PBEsol run on rutile TiO2 supercell (8 formula units) with 1 In substituting for Ti and 1 F for O, minimum-energy configuration among those examined, no residual stress, sp. gr. Cm, rutile parent-cell axes (a ≤ b) (remark: the same calculation in r2SCAN+rVV10 missed its lab check; the cell is polar, so this may be a frozen ferroelectric's response; undoped rutile TiO2 comes out much too soft) finished: soft-mode frequency along a = 25 cm-1, soft-mode frequency along b = 25 cm-1, soft-mode frequency along c = 119 cm-1, soft-mode share of the ionic permittivity along a = 0.63, soft-mode share of the ionic permittivity along b = 0.63, soft-mode share of the ionic permittivity along c = 0.13
HSE06 on r²SCAN geometries run on amorphous In-Ga-O with In:Ga = 3:1, In atom (bonded to 6 O; 3.21 Å from the defect) at interstitial H (charge +1; as a hydroxyl; nearest metals In at 2.7 Å, In at 2.8 Å, In at 2.8 Å, In at 3.0 Å and In at 3.0 Å) (remark: such values missed their lab check, which had only other elements; a learned potential made the glass; includes a lasting rearrangement of the glass) finished: quadrupole coupling C_Q of ¹¹⁵In = 245 MHz
DD-RSH-CAM run on zinc-blende InSb (space group F-43m), F on Sb's site finished: distance from the F atom to its nearest neighbour, In (charge +2) = 2.21 Å, displacement of the F atom from the lattice site (charge +2) = 1.04 Å, distance from the F atom to its nearest neighbour, In (charge 0) = 2.21 Å, displacement of the F atom from the lattice site (charge 0) = 1.27 Å
HSE06 run on alpha-quartz SiO2 (space group P3221), Al on Si's site next to N on O's site, charge 0, spin 1, about C1 symmetry, nucleus: Al with 3 O at 1.69 to 1.70 Å and 1 N at 1.93 Å, part of the defect, 1.93 Å from the atom with the most spin (remark: the isotropic part lacks core polarization) finished: principal ²⁷Al hyperfine value (smallest in size) = -13.3 MHz, principal ²⁷Al hyperfine value (middle in size) = -16.7 MHz, principal ²⁷Al hyperfine value (largest in size) = -17.0 MHz
HSE06 on r²SCAN+rVV10 geometries run on P21/c HfO2 with 6.25% of the cations replaced by In, charge-balanced by O vacancies at 1.56% site concentration, unstressed, disorder represented by a single Hf30In2O63 quasirandom cell (remark: not checked against measurements) finished: theoretical band gap (counting any defect levels) = 4.9 eV
RPBE on r²SCAN geometries run on MoN (space group Pnma), neutral molybdenum vacancy defect (remark: not checked against measurements; the perfect host can distort, which makes this less sure) finished: formation energy (against bulk Mo) = 0.53 eV
r2SCAN run on beta-Si3N4 (space group P63/m), interstitial O, in the lowest form on its migration path (remark: a rival form or path lies close; not checked against measurements) finished: lowest principal value of the elastic dipole (positive if it expands the crystal) (charge -2, Fermi level at the valence band top) = -0.7 eV, middle principal value of the elastic dipole (positive if it expands the crystal) (charge -2, Fermi level at the valence band top) = 2.9 eV, highest principal value of the elastic dipole (positive if it expands the crystal) (charge -2, Fermi level at the valence band top) = 16.2 eV
r²SCAN+rVV10//rev-vdW-DF2 run on surface reaction CH3CHCH2_ads → CH2CHCH2_ads + H_ads on single-crystal Ir(211) (remark: the same calculation in rev-vdW-DF2 missed its lab check) finished: activation barrier from the adsorbed reactant = 0.08 eV, energy of the transition state relative to the gas-phase reactant = -2.20 eV
RPBE//rev-vdW-DF2 run on reaction Ti(N(CH3)2)2Cl2* → Ti(N(CH3)2)2Cl* + Cl* on N/Ti-terminated TiN(100) (remark: this method puts whole depositions too far uphill) finished: reaction energy (each species adsorbed separately) = 0.57 eV
PBE0-D3(BJ)/SMD//B3LYP-D4 run on aqueous-phase reaction between HF and In(OH)2(AsH2)(H2O) forming AsH3 and InF(OH)2(H2O), 1 M undissociated species in pure water, implicit solvent only (remark: checked against only a few measurements; the continuum hydrates HF too weakly) finished: Gibbs energy of reaction at 25 °C = 9.6 kJ/mol
PBEsol run on superlattice of alternating (001) layers of anatase TiO2 and HfO2, layers alternately 2 and 2 cation planes thick, unstressed cell, SG P21/m (remark: not checked against measurements) finished: lowest zone-center optical phonon (24-atom cell, no LO-TO splitting) = 45 cm-1, highest zone-center optical phonon (24-atom cell, no LO-TO splitting) = 838 cm-1
PBEsol on r²SCAN geometries run on Si(100)-(2×1):F with one F per dimer Si atom, one impact of a neutral 25 eV Ar atom, incident along the normal, on a line that passes 1.28 Å from F 1.5 Å above the top and 1.26 Å from Si at the top, slab at 0 K, at the moment of the greatest force on the projectile (remark: not checked against measurements; one trajectory, not a mean) finished: potential energy (relative to the slab at rest and the projectile far away) = 4.24 eV
r²SCAN+rVV10//rev-vdW-DF2 run on reaction Co(iPr-dad)2* → Co(CH3CH(CH3)NCHCHNC(CH3)CH3)(iPr-dad)* + H* on Al/Co-terminated CoAl(110), iPr-dad: 1,4-diisopropyl-1,4-diazabutadiene (remark: this method puts whole depositions too far uphill; the energy of spin polarization is rev-vdW-DF2's; the program warned about an electronic state; the slab's lower magnetic state isn't used) finished: reaction energy (each species adsorbed separately) = -2.30 eV
PBE0-D3(BJ) run on gas-phase reaction In(iPr)Cl2 → InHCl2 + propene finished: magnitude of the transition state's imaginary frequency = 1033 cm-1, C-H distance in the transition state (breaking bond) = 1.670 Å, In-C distance in the transition state (breaking bond) = 2.286 Å, In-H distance in the transition state (forming bond) = 1.865 Å
scalar-relativistic Hartree-Fock run on isolated neutral Ag–Ir atom pair, lowest-energy state found, separate α and β spatial orbitals (remark: unlike r2SCAN's) finished: net number of unpaired spins (0.7 Å apart) = 2, net number of unpaired spins (1.2 Å apart) = 4, net number of unpaired spins (1.3 Å apart) = 4, net number of unpaired spins (1.6 Å apart) = 4
r2SCAN run on ZrO2 in the antipolar Pbca structure, dual-substituted on the cation sublattice with 12.5% Sc and 12.5% Nb, unstressed, disorder represented by a single Zr24Sc4Nb4O64 quasirandom cell (remark: not checked against measurements) finished: shortest edge of the pseudocubic cell = 5.011 Å, middle edge of the pseudocubic cell = 5.073 Å, longest edge of the pseudocubic cell = 5.239 Å
ωB97M-V//ωB97X-D3(BJ) run on the gas-phase dissociation WO(OH)⁻ → WO⁻ + OH (remark: not checked against measurements; a ground state's spin is unsure) finished: dissociation energy at 0 K = 5.32 eV
r²SCAN+rVV10 run on amorphous SiOCN with 11% H (modelled as Si40O40N18C10H14), reaction Si-C + H2 → Si-H + H-C of one molecule with one Si-C bond, at one 1.84 Å bond picked as typical, with the attacked Si bonded to 1 O, 2 N and 1 C, and the leaving C to 2 H and 2 Si at angles of 106°, 113° and 114° to the bond, before the molecule comes (remark: the glass is a bond-switching model) finished: Bader charge of the attacked Si = 3.07 e, Bader charge of the leaving C = -1.51 e
r2SCAN run on amorphous InGaZnO4 (cooled at 3 K/ps), Zn atom (bonded to 4 O; 3.36 Å from the defect) at interstitial H (charge -1; as H on metal; nearest metals Zn at 1.6 Å, Zn at 1.8 Å, Ga at 3.0 Å, Zn at 3.4 Å and Zn at 3.4 Å) (remark: such values missed their lab check; a learned potential made the glass; usually not the lowest form at this charge; includes a lasting rearrangement of the glass) finished: quadrupole coupling C_Q of ⁶⁷Zn = 24.9 MHz, field-gradient asymmetry η = 0.48
HISS run on 4H-SiC, interstitial boron, total magnetic moment 1 μB for q = +2 and 0 μB for q = +1 (remark: this method missed its lab check) finished: transition level above valence band (+2/+1) = 1.83 eV, transition level below conduction band (+2/+1) = 1.85 eV
transition-state theory on rev-vdW-DF2//r²SCAN+rVV10 (no better than guessing on published processes) run on bare Mo(110) versus amorphous Si3N4 with 4.3 NH2 and 4.3 NH per nm², initial uptake of bis(acetylacetonato)dioxomolybdenum after the inhibitor aniline (100 Pa; a full layer wherever it stays), precursor at 10 Pa (remark: this method missed its lab check on sticking probabilities; first steps on ideal surfaces, not a film's selectivity; one patch of a glass that a learned potential made; the limits are for a further step that takes 1 s or no time; the slab has a lower form; this approach missed its lab check on selectivity; uptake on Mo(110) is rough; uptake on Si3N4 may be too low) finished: lower limit of log10 of the uptake rate on Mo(110) over that on Si3N4 (350 °C) = -6.2, upper limit of log10 of the uptake rate on Mo(110) over that on Si3N4 (350 °C) = -4.9
ωB97M(2)//PBE0-D3(BJ) run on the gas-phase reaction Al(N(CH3)2)Cl2 → AlHCl2 + CH3NCH2 (remark: not checked against measurements) finished: reaction enthalpy at 298 K = 184.4 kJ/mol
r²SCAN+rVV10 run on Cu2O(100) with a bridging OH density of 5.6 nm⁻², as a model of the native oxide on Cu, reaction [C2H5O]* + Ru(tmm)(CO)3 → [C2H5O]Ru(tmm)(CO)2* + CO (Ru(tmm)(CO)3 = tricarbonyl(trimethylenemethane)ruthenium) at a full inhibitor layer of ethanol (bound by EtOH + OH* → C2H5O* + H2O; 5.6 per nm²), less one molecule per cell,, 1.43 nm² supercell (remark: a surface atom is drawn up, over an unknown barrier; an unconfirmed saddle) finished: Bader charge of the reacting O atom at the transition state = -1.11 e, Bader charge of the reacting Ru atom at the transition state = 0.89 e, Bader charge of the reacting C atom at the transition state = 0.91 e
harmonic transition-state theory on rev-vdW-DF2 run on dissociation of adsorbed SiFI2 into SiFI* and I* on Si-terminated NbSi2(10-12) (remark: this method missed its lab check on barriers; the saddle has no imaginary mode on a rigid slab; the barrier may be too low, as DFT didn't follow the whole path) finished: log10 of the forward rate constant in s⁻¹ (200 °C) = 11.8, log10 of the forward rate constant in s⁻¹ (300 °C) = 11.9, log10 of the forward rate constant in s⁻¹ (400 °C) = 11.9, log10 of the backward rate constant in s⁻¹ (300 °C, per site at unit coverages) = 7.8